First-principles data

Within DFT (PBEsol), orthorhombic Mg4ZnS2Te3 in Imm2 is found to have a hole mass (harmonic mean over directions) of 0.528 m_e, a shear modulus (Hill average) of 15.69 GPa, a Young's modulus (Hill average) of 42.23 GPa, a highest zone-centre vibration of the computed cell of 353.3 cm⁻¹, a Poisson's ratio (Hill average) of 0.346 and a longitudinal speed of sound in a polycrystal of 4.259 km/s.
monoclinic GeSe2O8 in C2/m was studied in r2SCAN+D3(BJ) (remark: doubtful), where its hole mass (harmonic mean over directions) equals 3.550 m_e.
Within DFT (PBEsol), rhombohedral CdZn4S4Se in R3m is found to have a hole mass (harmonic mean over directions) of 0.397 m_e, a shear modulus (Hill average) of 28.17 GPa, a Young's modulus (Hill average) of 74.58 GPa, an elastic constant C11 of 108.4 GPa and an elastic constant C12 of 52.74 GPa.
Within r2SCAN+D3(BJ)-ATM, orthorhombic Ca2ThS4 in Cmmm (remark: doubtful) is found to have a hole mass (harmonic mean over directions) of 1.355 m_e.
monoclinic PbZnBr2I2 in C2/m was studied in r2SCAN+rVV10, where its hole mass (harmonic mean over directions) equals 0.671 m_e.
Mg2Zn2STe3 in Cm was studied in vdW-DF3-opt2, where its hole mass (harmonic mean over directions) equals 0.300 m_e.
Within DFT-LDA, tetragonal MgZn4Te4S in I-4 is found to have a hole mass (harmonic mean over directions) of 0.253 m_e.
Within r2SCAN meta-GGA, trigonal BaSnSb2O8 in P-3m1 (remark: doubtful) is found to have a hole mass (harmonic mean over directions) of 2.123 m_e.
BaMg2S3 in P-3m1 was studied in DFT (PBEsol), where its hole mass (harmonic mean over directions) equals 0.447 m_e, its shear modulus (Hill average) equals 33.78 GPa, its Young's modulus (Hill average) equals 86.00 GPa, its elastic constant C11 equals 97.42 GPa and its elastic constant C12 equals 42.98 GPa.
triclinic NaAg2BiBrCl5 in P1 was studied in TM (remark: doubtful), where its hole mass (harmonic mean over directions) equals 1.806 m_e.
rhombohedral TaIrCoAl in R3m was studied in MS1 (remark: doubtful), where its hole mass (harmonic mean over directions) equals 1.720 m_e.
monoclinic YInI4 in C2/m was studied in r2SCAN+rVV10, where its hole mass (harmonic mean over directions) equals 0.458 m_e.
hexagonal LiIrS2 in P63/mmc was studied in v2-sregTM, where its hole mass (harmonic mean over directions) equals 1.226 m_e.
trigonal K2H2I3Br in P3m1 was studied in r2SCAN meta-GGA, where its hole mass (harmonic mean over directions) equals 1.298 m_e, its highest zone-centre vibration of the computed cell equals 1359 cm⁻¹ and its energy of mixing from KHBr2 and KHI2 in the P63/mmc structure equals 1.751 meV/atom.
Within r2SCAN-L, monoclinic ScSb3Se4S2 in Pm is found to have a hole mass (harmonic mean over directions) of 0.330 m_e.
LiThNTe in R-3m was studied in optB88-vdW, where its hole mass (harmonic mean over directions) equals 0.614 m_e.